DFT results

1. NbMnCoGa, (110) film, about 10 Å thick, with Rh for the outermost Co: r2SCAN D(E) averaged from about 0.2 eV below to about 0.2 eV above E_F 0.880 states/eV per atom, spin polarisation in the vicinity of the Fermi level -33.15 %, largest local magnetic moment (spin contribution) 3.373 Bohr magnetons
2. trigonal ordered HfSe₁.₇₅Te₀.₂₅ (P3m1), chlorine replacing selenium (ClSe) (site 2 of 7), 14.3% Cl: r2SCAN+D3(BJ) lattice parameter along the a axis 3.735 angstrom, lattice parameter c 25.01 angstrom, average nearest-neighbor distance at the 3-coordinate dopant site 2.646 angstrom, change in average atomic volume -2.215 %
3. orthorhombic In₅Al(100) (Cmmm), 10.1 Å film: r2SCAN calculated VBM–CBM gap 0.0 eV
4. tetragonal HfRhPtIn(100) (I4̄m2), 6.3 Å film: LDA (remark: doubtful: it includes the strain energy of another functional's geometry) surface energy 2.2 J/m^2
5. hexagonal Sc₆ZnBi₂ (P6̄2m): HSE06 D(E) averaged from about 0.2 eV below to about 0.2 eV above E_F 0.698 states/eV per atom
6. rhombohedral TaS₂ (tantalum disulphide) (R3̄m): r2SCAN+rVV10 D(E) averaged from about 0.4 eV below to about 0.4 eV above E_F 0.457 states/eV per atom
7. tetragonal Y₃Fe₂B₂N₃(100) (I4/mmm), 5.1 Å film: LDA vacuum work function 3.1 eV
8. monoclinic CaY₂Cu₂Al₇ (C2/m), neutral vacant aluminum site (VAl) (7-fold site), 36-atom cell, from the pure elements: PBEsol ΔE_f 2.2 eV
9. tetragonal Pt₂Ni₃ (I4/mmm): HSEsol calculated VBM–CBM gap 0.0 eV
10. tetragonal Ba₂Y₂Ge₂O (I4/mmm): PBEsol elastic stiffness constant C44 21.20 GPa, Poisson's ratio from the Hill-averaged bulk and shear moduli 0.222, polycrystalline longitudinal sound velocity 4.090 km/s, v_t (polycrystal) 2.446 km/s, elastic Debye temperature θ_D 270.1 K
11. tetragonal Rh₃Si (I4/mcm), indium replacing silicon (InSi), 1 in 8: PBEsol D(E) averaged from about 0.4 eV below to about 0.4 eV above E_F 0.875 states/eV per atom
12. AgInSiSe4 (I-4): PET-OMat-S+D3(BJ) (machine-learned potential) Hill shear modulus 19.49 GPa, Hill Young's modulus E_H 49.62 GPa, elastic stiffness constant C11 52.37 GPa, elastic stiffness constant C12 30.23 GPa, elastic stiffness constant C13 28.20 GPa, elastic stiffness constant C33 49.86 GPa